Calculated properties

| Formula | Case | Theory | Remark | Result |
|---|---|---|---|---|
| NH2/NH-terminated β-Si3N4(0001) (6.0 NH2 nm⁻², 6.0 NH nm⁻²) | band of the Si-N stretch of NH bonded to Mo and Si (mixed with the Si-N stretch of NH2 bonded to Si; Mo-N stretch of NH bonded to Mo and Si; one mode per cell) at the reacting site after the step N-H* + Mo(NtBu)2(NMe2)2 → N-Mo(NtBu)2(NMe2)* + HNMe2, simulation cell of 1.5 nm² | rev-vdW-DF2 | such values missed their lab check in r2SCAN+rVV10; the product may have lower forms | harmonic normal-mode frequency 856 cm⁻¹ |
| GaP | Si_Ga-V_Ga, charge -2, Cs symmetry, local vibrational mode: the 3rd highest of 4 | PBEsol at r2SCAN's lattice | - | harmonic frequency calculated in the 64-atom host supercell with one k-point 419 cm⁻¹ |